Q: What does PBEsol give for migration of Re atoms through the bulk ruthenium lattice (remark: the same calculation in r2SCAN missed its lab check)?
A: The ΔE_sub of Re relative to the most stable Re state there is 0.00 eV and the relative energy of the substitutional Re–vacancy pair on Ru sites, referenced to the most stable Re state there is 3.06 eV.

Task: estimate the PBEsol result for migration of Re atoms through the bulk molybdenum lattice (remark: the same calculation in r2SCAN missed its lab check).
Answer: ΔE_sub of Re relative to the most stable Re state there 0.00 eV and relative energy of the substitutional Re–vacancy pair on Mo sites, referenced to the most stable Re state there 2.83 eV